Calculated properties

HgMg₃N₂O (P4/mmm, tetragonal)
functional: DFT (r2SCAN)
volume: 11.8 Å³/atom

Ag₃As₂CsRb₂ (R-3m, rhombohedral), (0001) in-plane biaxial strain of -4.5%
functional: hybrid DFT (HSE06)
calculated smallest direct gap: 1.763 eV
hole mass (harmonic mean over directions): 0.590 m_e
energy relative to the unstrained cell: 15.05 meV/atom
mean in-plane stress, positive in tension: -1.842 GPa

O₃U (P2₁2₁2₁, orthorhombic)
functional: DFT (PBEsol)
formation energy: -3.00 eV/atom
lab value: O3U (phase not stated): formation enthalpy -302 kcal/mol (298 K)

SrCuZnGe2 (I-4m2)
functional: WC
density of states within about 0.2 eV of the Fermi level: 0.239 states/eV per atom

F₅O₂Pd (P1, triclinic), uniaxial strain ε = -1.2% along [001]
functional: DFT-LDA
density of states within about 0.2 eV of the Fermi level: 0.631 states/eV per atom

MgPb₄S₅ (I4, tetragonal)
functional: hybrid DFT (HSE06)
calculated band gap: 1.62 eV

SrHfP2O8 (P-3m1)
functional: DFT (PBEsol)
formation energy: -2.94 eV/atom

Al₃Ca₂GaSe₈ (Pm, monoclinic)
functional: hybrid DFT (HSE06)
calculated smallest direct gap: 3.717 eV